DFT results

Th3AsN3 in R-3, #148 was studied in DFT (r2SCAN), where its n-type DOS effective mass equals 0.41 m₀, its electron effective density of states (Nc) at 300 K equals 6.5e+18 cm⁻³, its energy separation between the two lowest conduction bands equals 0.58 eV, its hole effective mass equals 1.8 m₀, its DOS effective mass m*_DOS (holes) equals 6.0 m₀ and its VB effective density of states at 300 K equals 3.7e+20 cm⁻³.

ZrCo4Ge6 in I-42m, #121 was studied in DFT (r2SCAN), where its electron occupation of the 4d subshell per zirconium atom equals 3.0, its DOS-weighted average of E − EF over occupied Zr 4d states equals -3.14 eV, its electron occupation of the 3d subshell per cobalt atom equals 8.0, its DOS-weighted average of E − EF over occupied Co 3d states equals -2.38 eV, its electron occupation of the 4s subshell per germanium atom equals 1.4 and its DOS-weighted average of E − EF over occupied Ge 4s states equals -9.38 eV.